First-principles data

| crystal | symmetry | case | functional | remark | result |
|---|---|---|---|---|---|
| alpha-quartz GeO2 | P3121 | Al on Ge's site next to Si on Ge's site, charge -1, C1 symmetry, local vibrational mode: the 5th highest of 11, in a phonon gap | DFT-r2SCAN | its lab check passed, but had no case like this | harmonic vibrational frequency shift on substituting ³⁰Si for the defect's ²⁸Si -8.1 cm⁻¹; Δω_harm (¹⁶O → ¹⁸O at an O site 1.64 Å from the defect Si) -8.6 cm⁻¹ |
| GaAs | - | complex formed by an oxygen atom occupying an arsenic lattice site and a beryllium atom occupying a gallium lattice site, charge 0, C3v symmetry, local vibrational mode: the 2nd highest of 3, 2-fold degenerate | DFT-r2SCAN | - | change in harmonic vibrational frequency upon ¹⁸O labeling of the ¹⁶O atom of the defect -21.2 cm⁻¹ |
| m-ZrO2 | - | complex formed by an interstitial fluorine atom and a silicon atom occupying a zirconium lattice site, charge -1, C1 symmetry, local vibrational mode: the 4th highest of 4 | DFT-r2SCAN | its lab check passed, but had no case like this | harmonic vibrational frequency shift on substituting ³⁰Si for the defect's ²⁸Si -4.4 cm⁻¹; Δω_harm (¹⁶O → ¹⁸O at an O site 1.62 Å from the defect Si) -32.1 cm⁻¹ |
| rhombohedral LaAlO3 | - | complex formed by an interstitial hydrogen atom and a nitrogen atom occupying an oxygen lattice site, charge 0, C1 symmetry, local vibrational mode: the highest of 2, mainly a stretch of N-H | DFT-r2SCAN | - | Δω_harm (H→D at the defect) -969.4 cm⁻¹; harmonic frequency ratio r = ω(H)/ω(D) for deuterium substitution of the defect's hydrogen 1.372; ν_harm(¹⁵N) − ν_harm(¹⁴N) for isotopic substitution of the defect N -7.2 cm⁻¹ |
| ordered Hf0.5Zr0.5O2 | Pc | complex formed by a nitrogen atom occupying an oxygen lattice site and an aluminum atom occupying a zirconium lattice site, polar orthorhombic phase, Hf and Zr in alternate (001) planes, charge +3, at a 3-fold site of O, C1 symmetry, local vibrational mode: the 2nd highest of 2, an asymmetric O-N-O stretch | DFT-r2SCAN | its lab check passed, but had no case like this | ν_harm(¹⁵N) − ν_harm(¹⁴N) for isotopic substitution of the defect N -18.4 cm⁻¹ |
| CuAu-I ordered In0.5Ga0.5As | - | complex formed by an interstitial hydrogen atom and a carbon atom occupying an arsenic lattice site, In and Ga in alternate (001) planes (the real alloy is mostly random), charge 0, Cs symmetry, local vibrational mode: the 6th highest of 6 | DFT-r2SCAN | the structure may be metastable in r2SCAN | Δω_harm (H→D at the defect) -13.8 cm⁻¹; harmonic frequency ratio r = ω(H)/ω(D) for deuterium substitution of the defect's hydrogen 1.036; harmonic vibrational frequency shift on substituting ¹³C for the defect's ¹²C -13.0 cm⁻¹ |
| wurtzite AlN | P63mc | interstitial N next to interstitial N, charge +1, C1 symmetry, local vibrational mode: the 3rd highest of 3, shared by the defect's N and N | DFT-r2SCAN | - | harmonic wavenumber shift Δν for double ¹⁵N-for-¹⁴N substitution of the defect's two nitrogen atoms -22.9 cm⁻¹; change in harmonic vibrational wavenumber when one ¹⁴N lying 1.40 Å from the defect's nitrogen is replaced by ¹⁵N -12.5 cm⁻¹ |
| tungstenite (WS2) | P63/mmc | complex formed by a carbon atom occupying a sulfur lattice site and a carbon atom occupying a sulfur lattice site, 2H polytype, at the measured lattice, charge -2, D3h symmetry, local vibrational mode: the 4th highest of 5, shared by the defect's C and C | DFT-r2SCAN | - | change in harmonic wavenumber when both of the defect's carbon-12 atoms are replaced by carbon-13 -14.3 cm⁻¹ |
| polar orthorhombic HfO2 | Pca21 | complex formed by a carbon atom occupying an oxygen lattice site and a carbon atom occupying an oxygen lattice site, charge +1, at a 4-fold site of O, C1 symmetry, local vibrational mode: the only one, mainly a stretch of C-C | DFT-r2SCAN | its lab check passed, but had no case like this | change in harmonic wavenumber when both of the defect's carbon-12 atoms are replaced by carbon-13 -62.2 cm⁻¹ |
| 2H-WSe2 | P63/mmc | N on Se's site next to a vacancy of Se, 2H polytype, at the measured lattice, charge 0, C1 but nearly C3v symmetry, local vibrational mode: the 3rd highest of 3 | DFT-r2SCAN | - | ν_harm(¹⁵N) − ν_harm(¹⁴N) for isotopic substitution of the defect N -12.6 cm⁻¹ |
| wurtzite ZnO | P63mc | Li on Zn's site next to Si on Zn's site, charge +1, Cs symmetry, local vibrational mode: the highest of 8 found about its light atoms, mainly a stretch of O-Si | DFT-r2SCAN | its lab check passed, but had no case like this; further local modes may be missing | harmonic vibrational frequency shift on substituting ³⁰Si for the defect's ²⁸Si -12.5 cm⁻¹; Δω_harm (¹⁶O → ¹⁸O at an O site 1.64 Å from the defect Si) -22.0 cm⁻¹ |
| 3C-SiC | F-43m | B on Si's site next to B on Si's site, 3C polytype, charge 0, Cs symmetry, local vibrational mode: the highest of 4, mainly a stretch of C-B | DFT-r2SCAN | may lie within the host's longitudinal optical band | harmonic frequency shift Δω of the defect with a ¹⁰B–¹⁰B pair relative to ¹¹B–¹¹B 22.0 cm⁻¹ |
| cuprite Cu2O | - | complex formed by an interstitial hydrogen atom and a chlorine atom occupying an oxygen lattice site, charge 0, C1 symmetry, local vibrational mode: the highest of 3, mainly a stretch of Cu-H | DFT-r2SCAN | the structure may be metastable in r2SCAN; may depend on the cell's size and k-points | Δω_harm (H→D at the defect) -448.9 cm⁻¹; harmonic frequency ratio r = ω(H)/ω(D) for deuterium substitution of the defect's hydrogen 1.404 |
| InP | - | silicon atom occupying a phosphorus lattice site, charge -1, Td symmetry, local vibrational mode: the only one, 3-fold degenerate | DFT-r2SCAN | - | harmonic vibrational frequency shift on substituting ³⁰Si for the defect's ²⁸Si -8.2 cm⁻¹ |
| cubic Y2O3 | - | complex formed by an oxygen self-interstitial and a hafnium atom occupying an yttrium lattice site, charge -2, C1 symmetry, local vibrational mode: the highest of 3, mainly a stretch of Hf-O | DFT-r2SCAN | its lab check passed, but had no case like this | change in harmonic vibrational frequency upon ¹⁸O labeling of the ¹⁶O atom of the defect -10.2 cm⁻¹; harmonic ¹⁶O → ¹⁸O isotope shift for an O atom 2.53 Å from the defect O atom -10.1 cm⁻¹ |
| molybdenite (MoS2) | P63/mmc | complex formed by an interstitial hydrogen atom and a selenium atom occupying a sulfur lattice site, 2H polytype, at the measured lattice, charge 0, C1 symmetry, local vibrational mode: the highest of 3, mainly a stretch of S-H | DFT-r2SCAN | - | Δω_harm (H→D at the defect) -590.3 cm⁻¹; harmonic frequency ratio r = ω(H)/ω(D) for deuterium substitution of the defect's hydrogen 1.396; isotopic shift of the harmonic frequency on replacing ³²S with ³⁴S at one site 1.40 Å from the H atom of the defect -1.5 cm⁻¹ |
| GaN | - | complex formed by a nitrogen self-interstitial and a boron atom occupying a gallium lattice site, charge +3, Cs symmetry, local vibrational mode: the 10th highest of 13, in a phonon gap | DFT-r2SCAN | its lab check passed, but had no case like this | harmonic vibrational frequency shift on substituting ¹⁰B for the defect's ¹¹B 3.9 cm⁻¹; harmonic ¹⁴N → ¹⁵N isotope shift for an N atom 1.45 Å from the defect B atom -5.7 cm⁻¹ |
| Ge | - | complex formed by an interstitial oxygen atom and an interstitial fluorine atom, at the measured lattice, charge -1, Cs symmetry, local vibrational mode: the highest of 2, an asymmetric Ge-O-Ge stretch | DFT-r2SCAN | the cell may be too small | change in harmonic vibrational frequency upon ¹⁸O labeling of the ¹⁶O atom of the defect -42.4 cm⁻¹ |
| AlAs | - | complex formed by a silicon atom occupying an aluminum lattice site and an oxygen atom occupying an arsenic lattice site, charge 0, C3v symmetry, local vibrational mode: the highest of 8, 2-fold degenerate | DFT-r2SCAN | - | change in harmonic vibrational frequency upon ¹⁸O labeling of the ¹⁶O atom of the defect -21.0 cm⁻¹ |
| bixbyite In2O3 | Ia-3 | complex formed by a silicon atom occupying an indium lattice site and a silicon atom occupying an indium lattice site, charge +2, C1 symmetry, local vibrational mode: the 8th highest of 8 found about its light atoms, mainly a stretch of O-Si | DFT-r2SCAN | its lab check passed, but had no case like this; further local modes may be missing | harmonic isotope shift for ²⁸Si → ³⁰Si at both Si atoms of the defect -4.7 cm⁻¹ |
| C | Fd-3m | Ge on C's site next to N on C's site, charge -1, Cs symmetry, local vibrational mode: the only one | DFT-r2SCAN | - | ν_harm(¹⁵N) − ν_harm(¹⁴N) for isotopic substitution of the defect N -23.7 cm⁻¹ |
| MgO | - | complex formed by an interstitial hydrogen atom and a gallium atom occupying a magnesium lattice site, charge -2, C3v symmetry, local vibrational mode: the highest of 2 | DFT-r2SCAN | - | Δω_harm (H→D at the defect) -499.8 cm⁻¹; harmonic frequency ratio r = ω(H)/ω(D) for deuterium substitution of the defect's hydrogen 1.396 |
| CaF2 | Fm-3m | complex formed by an yttrium atom occupying a calcium lattice site and an oxygen atom occupying a fluorine lattice site, charge 0, C3v symmetry, local vibrational mode: the highest of 2, mainly a stretch of Y-O | DFT-r2SCAN | - | change in harmonic vibrational frequency upon ¹⁸O labeling of the ¹⁶O atom of the defect -25.2 cm⁻¹ |